Computed values

SnFe3 (Pm-3m) was studied in DFT-PBEsol, where its second-order elastic constant C12 equals 148.3 GPa, its second-order elastic constant C44 equals 107.2 GPa, its maximum spin magnetic moment on a single atom equals 2.199 μB, its VRH Poisson's ratio equals 0.322, its longitudinal sound velocity vl (polycrystalline) equals 5.406 km s⁻¹ and its vt (polycrystal) equals 2.768 km s⁻¹. When SnFe3 (D0_19, P63/mmc) is measured, the ordered moment is 2.27 μB (for Fe, 77 K).
Within DFT-PBEsol, Ta2Pt2GeSi (Pmc2_1) is found to have a density of states within about 0.4 eV of the Fermi energy of 0.529 states/eV per atom.